Computed values

Al atom dissolved interstitially in amorphous Si4O5N2, charge state q = 0, arithmetic mean over cells
functional: r²SCAN
remark: a learned potential made the glass; charge or spin leaves the guest in some cells
E_strain of the glass (transition state of migration): 4.55 eV

In atom dissolved interstitially in amorphous Al2O3, charge state q = +1, arithmetic mean over cells
functional: r²SCAN
remark: a learned potential made the glass
E_strain of the glass (transition state of migration): 2.98 eV

Ni atom dissolved interstitially in amorphous Al2O3, charge state q = 0, arithmetic mean over cells
functional: r²SCAN
remark: a learned potential made the glass
E_strain of the glass (transition state of migration): 1.67 eV